Calculated properties

When Zr3VN in C2/m is calculated with PET-OMat-S (machine-learned potential), the formation energy from the elements is -0.59 eV/atom.

When a CoNi3Cu2(110) slab in P4mm (thickness t = 3.5 Å) is calculated with r²SCAN, the density of states N(E) averaged over approximately EF ± 0.2 eV is 0.920 states/eV per atom and the maximum site-projected spin moment is 2.080 μ_B.

We ran r²SCAN on a neutral vacant indium site (VIn) in ScInTe2 in R3m (cell size N_atoms = 28) and found that its density of states N(E) averaged over approximately EF ± 0.4 eV is 0.154 states/eV per atom.

We ran r2SCAN+rVV10 on PtRh4Ni3 in Pmm2 and found that its magnetic moment per atom is 0.66 μ_B/atom.

We ran HSE on CdHg3Zn2S6 in Cm and found that its calculated largest energy gap near the Fermi level is 1.394 eV and its calculated energy gap between occupied and unoccupied states is 1.394 eV.

When a neutral N interstitial in Fe4CoPd2Ni in P4/mmm (32-atom cell, from the pure elements) is calculated with PET-OMat-S (machine-learned potential), the ΔEf is -0.35 eV.

When PdCu3Ga3 in P63/m is calculated with GGA-PBEsol, the formation energy from the elements is -0.26 eV/atom.

We ran r2SCAN+SOC on Ti3Ru2Cu in P4/mmm and found that its formation energy from the elements is -0.57 eV/atom.